First-principles data

With DFT-PBEsol, we obtain for InAl3O6 [R3] (+1% biaxial strain in the (0001) plane) an energy relative to the unstrained cell of 2.679 meV/atom and a mean in-plane stress, positive in tension of 4.815 GPa. Calculations on ordered In0.5Ga0.5Se [R3m] (+3% biaxial strain parallel to (0001), zero out-of-plane strain) with PBEsol+D3 yield an energy relative to the unstrained cell of 13.58 meV/atom and a mean in-plane stress, positive in tension of 2.829 GPa. Calculations on Ca2F6Mg2O [Pmmn] (+2% biaxial strain parallel to (001), zero out-of-plane strain) with DFT-PBEsol yield an energy relative to the unstrained cell of 4.670 meV/atom and a mean in-plane stress, positive in tension of 3.558 GPa. Calculations on HfO6Zr2 [C2] (uniaxial strain ε = +1.2% along [100]) with DFT-PBEsol yield an energy relative to the unstrained cell of 0.339 meV/atom and a uniaxial stress, positive in tension of 0.507 GPa. Calculations on t-O2Zr (-2.25% strain along [110], no Poisson relaxation) with PET-MAD-S 1.6 (machine-learned potential) yield an energy relative to the unstrained cell of 8.230 meV/atom and a uniaxial stress, positive in tension of -10.62 GPa. With MACE-MPA-0 (machine-learned potential), we obtain for Ag2Al5Ni [Pmm2] (+1.2% (001) biaxial strain) an energy relative to the unstrained cell of 1.432 meV/atom and a mean in-plane stress, positive in tension of 1.236 GPa. Calculations on TiWN2 [P-6m2] (-1% biaxial strain in the (0001) plane) with SevenNet-l3i5 (machine-learned potential) (remark: doubtful: it relaxed to a cell whose proportions differ from the given one's by over 8%) yield an energy relative to the unstrained cell of 2.789 meV/atom and a mean in-plane stress, positive in tension of -4.483 GPa. Calculations on Pb2SbBr [P3m1] (+0.75% biaxial strain in the (0001) plane) with PET-OMat-S (machine-learned potential) yield an energy relative to the unstrained cell of 0.588 meV/atom and a mean in-plane stress, positive in tension of 0.296 GPa. With PET-OMat-S (machine-learned potential), we obtain for HfN3VZr [P3m1] (-2.4% (0001) biaxial strain) an energy relative to the unstrained cell of 14.61 meV/atom and a mean in-plane stress, positive in tension of -8.813 GPa. Calculations on OS3Zn4 [P3m1] (+2% biaxial strain parallel to (0001), zero out-of-plane strain) with MACE-MPA-0 (machine-learned potential) yield an energy relative to the unstrained cell of 7.329 meV/atom and a mean in-plane stress, positive in tension of 3.046 GPa. With DFT-PBEsol, we obtain for AgAlPtRu2 [I4mm] (uniaxial strain ε = +3% along [110]) (remark: doubtful) an energy relative to the unstrained cell of 6.812 meV/atom. Calculations on Al3NPSb [Cm] (uniaxial strain ε = +0.5% along [100]) with PET-MAD-S 1.6 (machine-learned potential) yield an energy relative to the unstrained cell of 0.233 meV/atom and a uniaxial stress, positive in tension of 0.802 GPa. With DFT-PBEsol, we obtain for ordered Cd0.2Zn0.8S [R3m] (+2.4% biaxial strain parallel to (0001), zero out-of-plane strain) an energy relative to the unstrained cell of 10.86 meV/atom and a mean in-plane stress, positive in tension of 3.668 GPa. With DFT-PBEsol, we obtain for ordered In0.25Ga0.75N [Cm] (-3% (100) biaxial strain) an energy relative to the unstrained cell of 26.25 meV/atom and a mean in-plane stress, positive in tension of -11.80 GPa. With EAM (force field), we obtain for WMo [Cmmm] (+4.5% shear strain between [100] and [001]) an energy relative to the unstrained cell of 13.41 meV/atom and a shear stress of 6.054 GPa. Calculations on ordered ZnS0.5Se0.5 [Pmn2_1] (+1.6% biaxial strain parallel to (010), zero out-of-plane strain) with vdW-DF-cx yield an energy relative to the unstrained cell of 4.729 meV/atom and a mean in-plane stress, positive in tension of 2.187 GPa. With DFT-PBE, we obtain for Ag2O2Zn [P2_1/c] (-2% (100) biaxial strain) an energy relative to the unstrained cell of 3.439 meV/atom and a mean in-plane stress, positive in tension of -1.315 GPa. With DFT-PBE, we obtain for a 2D slab of CaCdCl4 (uniaxial strain ε_yy = +3%, y in-plane and ⊥ shortest lattice vector) an energy relative to the unstrained cell of 2.204 meV/atom and a uniaxial stress, positive in tension of 0.648 N/m. With PBE+D3(BJ), we obtain for WSeTe [P63mc] (-1.5% biaxial strain in the (0001) plane) an energy relative to the unstrained cell of 6.192 meV/atom and a mean in-plane stress, positive in tension of -3.100 GPa. With rigid-ion Morse (force field), we obtain for SnSi2O6 [C222] (+3% biaxial strain in the (100) plane) an energy relative to the unstrained cell of 14.60 meV/atom and a mean in-plane stress, positive in tension of 4.694 GPa. With WC, we obtain for a 2D slab of GeSSe (under an in-plane biaxial strain of +2%) (remark: doubtful: it includes the strain energy of another functional's geometry) an energy relative to the unstrained cell of 12.78 meV/atom. With MACE-MPA-0 (machine-learned potential), we obtain for NTa [P-62m] (+1.6% strain along [0001], no Poisson relaxation) an energy relative to the unstrained cell of 4.303 meV/atom and a uniaxial stress, positive in tension of 7.454 GPa. With DFT-PBEsol, we obtain for β-quartz O2Si ([0001], [11-20] shear strain component = +2.4%) an energy relative to the unstrained cell of 0.264 meV/atom and a shear stress of 0.436 GPa. With PET-OMat-S (machine-learned potential), we obtain for Br2ClLiNa2 [P3m1] (-2% (0001) biaxial strain) an energy relative to the unstrained cell of 2.726 meV/atom and a mean in-plane stress, positive in tension of -0.957 GPa.